Simulation summary

r2SCAN+U shifted to the HSE06 gap gives orthorhombic lithium cobalt oxide (Li$_{11}$Co$_{2}$O$_{8}$) in Pmm2, orthorhombic a zero-frequency electronic refractive index of 1.75, an optical permittivity ε$_{opt}$ of 3.07, an index of refraction at 589 nm of 1.83, a Δn (long-wavelength limit) of 0.041, a birefringence Δn at 589 nm of 0.071 and a direct absorption onset at α = 1 μm⁻¹ of 2.19 eV. r2SCAN+rVV10 gives triclinic C$_{12}$H$_{11}$CuIN$_{3}$O in P$\bar{1}$, triclinic a B$_{0}$ of 12 GPa. r²SCAN predicts that VGe2 in I4/mcm has a minimum V–V interatomic distance of 2.53 angstrom and a shortest V–Ge bond length of 2.64 angstrom. r2SCAN+rVV10 predicts that orthorhombic Ni$_{2}$Te$_{2}$BrCl in Pmm2, orthorhombic has a ΔH$_{f}$ of -0.5 eV atom⁻¹. r²SCAN gives tetragonal ordered Hf$_{0.75}$Zr$_{0.25}$Pt$_{3}$ in P4/mmm, tetragonal an average net Bader charge per Hf atom of 2.01 e, an average net Bader charge per Zr atom of 1.97 e and an average net Bader charge per Pt atom of -0.67 e. r2SCAN shifted to the HSE06 gap predicts that monoclinic Rb$_{2}$Ga$_{2}$O(BO$_{3}$)$_{2}$ in P2$_{1}$/c, monoclinic has a refractive index at 589 nm for light polarized along b of 1.59, a refractive index n in the crystallographic c direction at λ = 589 nm of 1.59 and a refractive index n at 589 nm for polarisation normal to (100) of 1.61. r2SCAN+rVV10 predicts that BaNiNpSe3 in Cmcm has a magnetic moment at the Ni site of -0.66 Bohr magnetons and a magnetic moment at the Np site of 3.49 Bohr magnetons. r2SCAN+rVV10 predicts that rhombohedral CsPCl$_{6}$ in R$\bar{3}$m, rhombohedral has an E(VB) − E(VB−1) of 0.00 eV. r²SCAN predicts that tetragonal yttrium iron silicide (YFe$_{2}$Si$_{2}$) in I4/mmm, tetragonal has a Drude plasma frequency of 3.93 eV, a v$_{F}$,rms of 5.98 ×10⁵ m/s, a ρ$_{0}$ × λ of 22.0 ×10⁻¹⁶ Ω m², an ω$_{p}$,min of 3.41 eV, a maximum plasma frequency of 4.81 eV and a resistivity scaling figure of merit ρλ for the best axis of 16.5 ×10⁻¹⁶ Ω m². r2SCAN+rVV10 predicts that SrCa3Pd2 in C2/m has a B$_{0}$ of 28 GPa. r2SCAN+rVV10 shifted to the HSE06 gap gives rhombohedral cesium lead indium bromide (Cs$_{3}$PbIn$_{3}$Br$_{8}$) in R$\bar{3}$m, rhombohedral a direct absorption onset at α = 1 μm⁻¹ of 3.76 eV, a calculated optical absorption onset relative to E$_{g}$ of 0.56 eV, a direct absorption onset at α = 10 μm⁻¹ of 4.19 eV, an α$_{direct}$ at λ = 589 nm of 0.00 per μm and a η$_{max}$ of an ideal 0.5 μm thick solar cell (direct transitions only) of 0.7 %. r²SCAN predicts that MnFe2Zn in P4/mmm has an interband contribution to ε$_{2}$ at 0.5 eV of 32, an interband contribution to ε$_{2}$ at 0.75 eV of 33, an interband contribution to ε$_{2}$ at 1 eV of 24, an interband contribution to ε$_{2}$ at 1.25 eV of 24, an interband contribution to ε$_{2}$ at 1.5 eV of 19 and an interband contribution to ε$_{2}$ at 2 eV of 17.